* W2GeP (Cmm2): r²SCAN+rVV10 atomic volume 14.4 Å³ per atom
* Li4 Nb1 O12 Ta3 (No. 229): SevenNet-0 (machine-learned potential) E_f -2.53 eV atom⁻¹
* Au1 Ba1 Pt1 Zn2 (No. 107): r²SCAN+SOC E_f -0.61 eV atom⁻¹
* Ge1 P1 Ru2 Y1 (No. 107): DFT-r2SCAN E_f -0.98 eV atom⁻¹
* LaTi2Ir2 (I4/mmm): PET-MAD-S 1.6 (machine-learned potential) softest optical mode frequency at q = 0 (negative if unstable) 72.99 cm-1
* Cd1 Mg1 O4 Zn2 (No. 111): DFT-PBEsol (remark: doubtful) static k value 9.7
* beta-Sn (No. 141), +0.5% [001] uniaxial strain: SCAN density of states within about 0.2 eV of the Fermi energy 0.452 states/eV per atom, average Fermi velocity 13.26 10⁵ m/s, elastic strain energy 0.175 meV atom⁻¹, σ_uniaxial (tensile > 0) 0.360 GPa
* L12 NbIr3, +2% [111] uniaxial strain: OFR2 density of states within about 0.2 eV of the Fermi energy 0.390 states/eV per atom, average Fermi velocity 6.132 10⁵ m/s, elastic strain energy 10.77 meV atom⁻¹, σ_uniaxial (tensile > 0) 11.81 GPa
* W2Co3Al (Cmmm): PBEsol+DMFT calculated Eg 0.00 eV
* In2 La1 O6 Sc1 (No. 148), at the lattice parameters of LaAlIn2O6: SevenNet-l3i5 (machine-learned potential) softest optical mode frequency at q = 0 (negative if unstable) 105.3 cm-1
* Au4 La1 (No. 139): mBEEF density of states within about 0.2 eV of the Fermi energy 0.347 states/eV per atom
* AgMnCdAlO4 (I-4): DFT-HSE06 maximum local spin moment 4.280 μ_B, ΔE_mix vs. I-42m AgCd2AlO4 and I-42m AgMn2AlO4 -6.230 meV atom⁻¹
* C4 Hf2 Nb3 Ta1 (No. 5): PET-OMAD-S (machine-learned potential) atomic volume 13.5 Å³ per atom
* TiNb2MoN4 (P3m1): RPA@r²SCAN (remark: doubtful: it includes the strain energy of another functional's geometry) E_f -1.02 eV atom⁻¹
* Hf1 Te6 Ti1 (No. 6): r²SCAN+D3(BJ) density of states within about 0.4 eV of the Fermi energy 0.285 states/eV per atom, highest zone-center phonon frequency of the computed cell 258.7 cm-1, ΔE_mix vs. P21/m HfTe3 and P21/m TiTe3 3.780 meV atom⁻¹
* CuTlO2 (R-3m): HISS softest optical mode frequency at q = 0 (negative if unstable) 113.2 cm-1